Li₂HgSiS₃Se [Cm], ordered Cm structure with 50% unlike-atom pairs
functional: OFR2
remark: doubtful: it includes the strain energy of another functional's geometry
E − E(Cm order, 67% unlike pairs): 11.45 meV atom⁻¹